First-principles data

Compound  Symmetry  System  Theory  Result
KScSe2  R-3m  (11-20) surface, 9.9 Å film  HSE  calculated minimum direct band gap 2.339 eV
La2AuAl7 intermetallic  P4mm, tetragonal  neutral Au-site vacancy, 40-atom supercell, referenced to the pure elements  r²SCAN  defect formation enthalpy ΔHf 2.5 eV
RuRhAlSi (ruthenium rhodium aluminum silicide)  F-43m, cubic  -  r²SCAN+D3(BJ)  V/N 13 Å^3/atom
hexagonal InNi3  -  (10-10)-oriented surface, thickness t = 4.6 Å  PBEsol+SOC  surface energy 1.5 J/m^2
YRh2Ga2 intermetallic  -  slab cut parallel to the (100) plane, thickness: approx. 8 Å, indexing: ordered cell  GGA-PBEsol  unit-cell parameter a 4.196 Å; lattice parameter b 9.903 Å; mean nearest-neighbor separation 2.542 Å; thickness between the outermost atoms 7.263 Å
MgIr4  I4/m  (110) surface, 4.3 Å film  HSEsol  calculated VBM–CBM gap 0.0 eV
CdCu2GeS2Te2  Fmm2, orthorhombic  As substituting for S, site fraction 1/8  r²SCAN  ΔE_sub 1.1 eV
Ta4Rh intermetallic  I4/m, tetragonal  (110)-oriented surface, thickness t = 15.1 Å  LDA  vacuum work function 4.3 eV